Simulation summary

* CaO<sub>4</sub>W in No. 13, (100) biaxial strain, ε = +0.8%: r²SCAN lowest optical phonon at the zone centre (negative if imaginary) 76.07 cm⁻¹, mean electronic relative permittivity 3.888, long-wavelength refractive index (mean over directions) 1.972 [experiment: unstrained CaO4W (scheelite, I41/a): electronic permittivity = 3.65 (in the basal plane), refractive index = 1.918 (at 589 nm)]
* Al<sub>2</sub>Cu<sub>3</sub>Ru in No. 65: r²SCAN density 7.499 g/cm³, mean distance to the nearest neighbour 2.519 Å, lattice constant a 3.818 Å, lattice constant b 10.81 Å, lattice constant c 3.710 Å, mean distance from the Ru site to its 12 nearest neighbours 2.611 Å
* V4NbB4 in I4/m, on the lattice of V4NbC4: LDA density of states within about 0.2 eV of the Fermi level 0.496 states/eV per atom
* Ag<sub>2</sub>Pb<sub>2</sub>Se<sub>3</sub> in No. 12: BLYP (remark: doubtful: it relaxed to a cell whose proportions differ from the given one's by over 8%) formation energy -0.37 eV per atom
* KLiZnTe2 in P3m1: HSE theoretical smallest direct gap 1.683 eV
* BiIn<sub>4</sub>P<sub>2</sub>Sb in No. 156: HSE formation energy -0.15 eV per atom
* C<sub>5</sub>Si<sub>4</sub>Ti in No. 160: TASK theoretical smallest direct gap 2.086 eV
* perovskite-type BRh<sub>3</sub>Sm: GGA-PBEsol net magnetic moment 0.95 μB per atom
* AlGa<sub>2</sub>O<sub>7</sub>P in No. 8: r2SCAN+D4 highest zone-centre vibration of the computed cell 1172 cm⁻¹, energy of mixing from Al3PO7 and Ga3PO7 in the R3m structure 1.589 meV/atom
* Ni<sub>3</sub>Sn in No. 194, under uniaxial strain of +2.4% in the [1-100] direction, other dimensions fixed: MACE-MPA-0 (machine-learned potential) energy relative to the unstrained cell 5.430 meV/atom, uniaxial stress, positive in tension 5.411 GPa
* IrLiS<sub>2</sub> in No. 164: GGA-PBEsol lowest optical phonon at the zone centre (negative if imaginary) 168.8 cm⁻¹, mean electronic relative permittivity 12.25, long-wavelength refractive index (mean over directions) 3.500
* Mg2VN3 in C2/c, on the lattice of Mg2TaN3: r²SCAN theoretical band gap 0.76 eV
* IKO<sub>6</sub>Pt in No. 149: HSE theoretical band gap 3.89 eV
* InLaSe<sub>2</sub> in No. 4: GGA-PBEsol (remark: doubtful: it relaxed to a cell whose proportions differ from the given one's by over 8%) theoretical smallest direct gap 0.136 eV
* double perovskite Cl<sub>6</sub>Cs<sub>2</sub>InNa: r²SCAN volume 29.6 Å³ per atom
* TaCuGa2 in P4/mmm: r²SCAN elastic Debye temperature 375.3 K
* Cs<sub>2</sub>O<sub>4</sub>Rb<sub>2</sub>Th in No. 12: mBEEF mean electron effective mass 0.65 electron masses
* SrAg2GeS4 in I222: GGA-PBEsol (remark: doubtful: the gap is so narrow that the bands may be inverted) mean electron effective mass 0.24 electron masses
* Mg4TaNbN6 in Cm, at 10 GPa: HSE theoretical smallest direct gap 2.823 eV
* AsCaRb in No. 129: PBEsol+D3 formation energy -1.00 eV per atom
* HfN<sub>2</sub>OZr in No. 107, +1.5% [110] uniaxial strain: HSE theoretical smallest direct gap 2.817 eV
* Eu<sub>3</sub>InO in No. 221: GGA-PBEsol density of states within about 0.2 eV of the Fermi level 3.391 states/eV per atom, spin polarisation near the Fermi level 72.76 %, largest spin moment on one atom 6.655 μB
* BaCdSe<sub>4</sub>Ti in No. 125: LDA volume 29.2 Å³ per atom
* MgScNO in P4/mmm, +2.4% uniaxial strain along [001]: LDA volume 10.3 Å³ per atom